Calculations on Sn₃Nb (Imm2, no. 44) with r²SCAN yield an unscreened Drude ħω_p of 4.64 eV, a lowest unscreened intraband plasma energy over electric-field directions of 3.41 eV, a lowest-energy plasmon of 15.38 eV, a solar absorptance of an opaque sample of 44 %, a visible transmittance T_vis at a film thickness of 10 nm of 15 % and a width of the photon-energy range with hyperbolic dispersion of 0.07 eV.
With r2SCAN+rVV10, we obtain for AlZnSr₃ (Cmcm, no. 63) an unscreened Drude ħω_p of 2.64 eV, a lowest unscreened intraband plasma energy over electric-field directions of 2.57 eV, a lowest-energy plasmon of 9.35 eV, a −ε1/ε2 at 633 nm of 0.78, a solar absorptance of an opaque sample of 37 % and a visible transmittance T_vis at a film thickness of 10 nm of 45 %.
Calculations on Al₃RhY₂LaSi₂ (Amm2, no. 38) with r²SCAN yield an unscreened Drude ħω_p of 2.65 eV, a lowest unscreened intraband plasma energy over electric-field directions of 2.45 eV, a lowest-energy plasmon of 14.72 eV, a solar absorptance of an opaque sample of 50 %, a visible transmittance T_vis at a film thickness of 10 nm of 19 % and a width of the photon-energy range with hyperbolic dispersion of 0.00 eV.
Calculations on RuIrP (F-43m) with r²SCAN yield an unscreened Drude ħω_p of 8.20 eV, a lowest-energy plasmon of 22.23 eV, a −ε1/ε2 at 633 nm of 1.3, a solar absorptance of an opaque sample of 28 %, a visible transmittance T_vis at a film thickness of 10 nm of 47 % and an average interband contribution to Im(ε) in the 800–2500 nm range of 23.
Calculations on BiRhLa (P6̄2m, no. 189) with r²SCAN yield an unscreened Drude ħω_p of 1.67 eV, a lowest unscreened intraband plasma energy over electric-field directions of 1.44 eV, a lowest-energy plasmon of 11.27 eV, a solar absorptance of an opaque sample of 51 %, a visible transmittance T_vis at a film thickness of 10 nm of 22 % and a width of the photon-energy range with hyperbolic dispersion of 0.00 eV.
Calculations on Sn₂PdNiSr (I4̄m2, no. 119) with r²SCAN yield an unscreened Drude ħω_p of 5.13 eV, a lowest unscreened intraband plasma energy over electric-field directions of 5.03 eV, a lowest-energy plasmon of 12.19 eV, a solar absorptance of an opaque sample of 43 %, a visible transmittance T_vis at a film thickness of 10 nm of 36 % and a width of the photon-energy range with hyperbolic dispersion of 0.00 eV.
Calculations on Al₂Ni₅Ti (I4/mmm, no. 139) with r²SCAN yield an unscreened Drude ħω_p of 3.30 eV, a lowest unscreened intraband plasma energy over electric-field directions of 2.89 eV, a lowest-energy plasmon of 17.38 eV, a −ε1/ε2 at 633 nm of 0.12, a solar absorptance of an opaque sample of 39 % and a visible transmittance T_vis at a film thickness of 10 nm of 17 %.
With r²SCAN, we obtain for Hf2GaBi3 (P-4m2) an unscreened Drude ħω_p of 3.92 eV, a lowest unscreened intraband plasma energy over electric-field directions of 2.52 eV, a lowest-energy plasmon of 14.68 eV, a solar absorptance of an opaque sample of 47 %, a visible transmittance T_vis at a film thickness of 10 nm of 20 % and a width of the photon-energy range with hyperbolic dispersion of 0.00 eV.